First-principles data

Task: estimate the DFT (LDA) result for anatase-type tin dioxide (I4<sub>1</sub>/amd).
Answer: relative total energy (Cc phase taken as zero) -371.4 meV per atom